Computed values

rev-vdW-DF2//r2SCAN+rVV10 gives the reaction Ni(dmap)2 → C10H23N2NiO2* + H* (by C-H scission; Ni(dmap)2 = bis(1-dimethylamino-2-propoxo)nickel) on clean (0001) facet of Ru (1.57 nm² surface unit cell) (remark: r2SCAN+rVV10 missed its lab check on barriers; its electronic state is in doubt) a transition-state energy (relative to the separated reactants) of -2.32 eV.